reaction acac* → CH3C(O)CHC(CH2)O* + H* on Al-terminated NiAl(100), acac: acetylacetonate by harmonic transition-state theory on optB88-vdW//rev-vdW-DF2 (remark: the same calculation in rev-vdW-DF2 missed its lab check on barriers) -> log10(kf/s⁻¹) at 200 °C 6.0, log10(kf/s⁻¹) at 300 °C 7.2, log10(kf/s⁻¹) at 400 °C 8.1, log10 of the backward rate constant in site⁻¹ s⁻¹ at 300 °C and unit coverages -0.7